Simulation summary

DFT (r2SCAN) run on Ca2 Li3 Nb1 O6 in C2/m, No. 12 finished: heat of formation = -2.78 eV atom⁻¹
DFT (r2SCAN) run on Ag3 Al1 Mg2 in Cmmm, No. 65 finished: heat of formation = -0.17 eV atom⁻¹
DFT (r2SCAN) run on Au3 Gd3 In1 Mg2 in Amm2, No. 38 finished: heat of formation = -0.75 eV atom⁻¹
r²SCAN+U+rVV10 run on Cl6 Cr1 Mg1 Pb1 in Cc, No. 9 finished: heat of formation = -1.60 eV atom⁻¹
DFT (r2SCAN) run on Ac2 Cl2 O7 Ta2 in C2/m, No. 12 finished: heat of formation = -3.31 eV atom⁻¹
DFT (r2SCAN) run on ordered Mg0.5Zn0.5Ag in P4/mmm, No. 123 finished: heat of formation = -0.12 eV atom⁻¹
DFT (r2SCAN) run on Al1 Cd1 Ga1 S4 in I-4, No. 82 finished: heat of formation = -1.00 eV atom⁻¹
DFT (r2SCAN) run on Ba2 Bi1 Pd3 Sn4 in P-4m2, No. 115 finished: heat of formation = -0.62 eV atom⁻¹
DFT (r2SCAN) run on CsVO2(SeO3) in P21 finished: heat of formation = -1.90 eV atom⁻¹
DFT (r2SCAN) run on B2 Mg1 O7 U1 in Pbcm, No. 57 finished: heat of formation = -2.95 eV atom⁻¹
DFT (r2SCAN) run on Er3 P6 Pd20 in Fm-3m, No. 225 finished: heat of formation = -0.78 eV atom⁻¹
DFT (r2SCAN) run on Ca3Hg2 in P4/mbm finished: heat of formation = -0.51 eV atom⁻¹; vs experimental value: formation enthalpy = -239 kJ/mol (298 K, Knudsen effusion mass spectrometry)